Computed values

Within r²SCAN+rVV10, an ordered Hg$_{0.5}$Zn$_{0.5}$Te(010) slab [Pmc2$_{1}$, no. 26] (terminated by Te over Zn) is found to have a shift of the outer Te atoms toward the vacuum, relative to the slab midplane of 0.22 Å. Within DFT (r2SCAN), the (100) surface of Gd2AlGe2 [C2/c] (ending in Gd over Ge) is found to have a shift of the outer Gd atoms toward the vacuum, relative to the slab midplane of -0.03 Å. Within DFT (r2SCAN), a MgAgAs-type ScAuSn(311) slab (terminated by a half layer of Au over Sc) is found to have a WF of 3.43 eV. Within r²SCAN+rVV10 with HSE06 band edges, a bismuth vacancy defect (Vac$_{Bi}$) in Sr$_{2}$ZnBiP [P2$_{1}$/m, no. 11] (under the most favorable growth conditions for the defect) is found to have a formation energy in the +3 charge state with the Fermi level at the valence band maximum of 2.85 eV, a formation energy in the +2 charge state with the Fermi level at the valence band maximum of 2.39 eV, a formation energy in the +1 charge state with the Fermi level at the valence band maximum of 2.15 eV and a formation energy in the 0 charge state with the Fermi level at the valence band maximum of 2.98 eV. Within hybrid DFT (HSE06), an ordered Mg$_{0.5}$Zn$_{0.5}$O(110) slab [Pna2$_{1}$, no. 33] (terminated by ZnO over ZnO, from the bulk band edges) is found to have a VBM depth below vacuum of 7.54 eV. Within r²SCAN with HSE06 band edges, an osmium vacancy defect (Vac$_{Os}$) in Os$_{2}$Si$_{3}$ [Pbcn, no. 60] (Wyckoff position 4c at (0, 0.04, 0.25), growth conditions giving the defect its lowest formation energy) (remark: further charges may be stable) is found to have a formation energy ΔE$_{f}$ with the Fermi level at the center of the bandgap of 1.84 eV. The (100) surface of KNaPrNbO5 [P4/nmm] (ending in 2 O over KNaPrNbO, from the bulk band edges) was studied in DFT (r2SCAN) (remark: 4f levels left out), where its electron affinity equals 0.56 eV. Within DD-RSH-CAM, substitutional magnesium on the thulium site (Mg$_{Tm}$) in pyrochlore Tm$_{2}$Ti$_{2}$O$_{7}$ (remark: 4f levels left out) is found to have a (1-/0) thermodynamic transition level above the valence band edge of 1.39 eV and a (1-/0) thermodynamic transition level below the conduction band edge of 4.06 eV. Interstitial O in brannerite-type ZnV2O6 [C2/m] (in the growth that favours it most) was studied in r²SCAN with HSE06 band edges (remark: further charges may be stable), where its formation energy in the +2 charge state with the Fermi level at the valence band maximum equals -0.30 eV, its formation energy in the +1 charge state with the Fermi level at the valence band maximum equals 1.11 eV, its formation energy in the 0 charge state with the Fermi level at the valence band maximum equals 2.47 eV, its formation energy in the -1 charge state with the Fermi level at the valence band maximum equals 5.81 eV and its formation energy in the -2 charge state with the Fermi level at the valence band maximum equals 7.88 eV. a La$_{4}$SiAs$_{2}$(101) slab [I$\bar{4}$2d, no. 122] (terminated by a half layer of As over LaAs) was studied in r²SCAN+rVV10, where its WF equals 3.13 eV. Within r²SCAN with HSE06 band edges, C on O's site in Pb(OH)I [Pnma] (remark: further charges may be stable) is found to have a ZPL energy for electron capture by the +1 charge state of 1.87 eV, a Franck–Condon shift for electron capture at charge +1 of 0.91 eV, an avg. phonon energy (e⁻ capture at q = +1) of 49 meV, a classical activation energy for non-radiative electron capture by a centre of charge +1 of 0.25 eV, an E$_{em}$ (radiative e⁻ capture, initial charge +1) of 0.95 eV and an emission FWHM at room temperature for electron capture in charge state +1 of 0.58 eV. F on O's site in C17H15N3O4S [P-1] (site 2i at 0.48 0.56 0.74, in equilibrium with the phases into which the crystal would decompose) was studied in r²SCAN+rVV10 with HSE06 band edges, where its formation energy in the +1 charge state with the Fermi level at the valence band maximum equals 1.05 eV, its formation energy in the 0 charge state with the Fermi level at the valence band maximum equals 1.50 eV and its formation energy in the -1 charge state with the Fermi level at the valence band maximum equals 3.96 eV.